SnPtS₄ in P3̄m1, trigonal, at 2 GPa / r²SCAN+rVV10 / mean atomic volume: 19.8 Å3/atom
ZrMo2SiC4 in P3m1, -0.5% biaxial strain in the (10-10) plane / DFT-PBEsol / mean atomic volume: 12.6 Å3/atom
CaRh₃Ga₂ in P6/mmm, hexagonal / PBEsol+DMFT / largest persistent d-electron local moment in the paramagnet: 0.066 μ_B / maximum instantaneous local moment of a d shell: 1.140 μ_B / quasiparticle mass renormalization: 1.122
HfGeS₄ in I4₁/a, tetragonal / SevenNet-l3i5 (machine-learned potential) / mean atomic volume: 19.7 Å3/atom